Simulation summary

DFT (r2SCAN) gives NiPd2Te2 (nickel palladium telluride) (space group C2) a formation enthalpy of -0.30 eV/atom.

DFT (r2SCAN) predicts that Zn2PdO4 (space group P4122) has a formation enthalpy of -1.18 eV/atom.

hybrid DFT (HSE06) predicts that AgMg2GaSe4 (silver magnesium gallium selenide) (space group Pmn21) has a formation enthalpy of -1.00 eV/atom.

B3LYP gives CaMnSiO5 (space group C2/c) a formation enthalpy of -2.73 eV/atom.